Computed values

Formula & Symmetry & System & Theory & Semilocal ionisation energy [eV] & Semilocal electron affinity [eV] \\
\hline
Cu2ZnSiTeSe3 & P1 & (023) surface & r²SCAN+rVV10 & 5.30 & 4.08 \\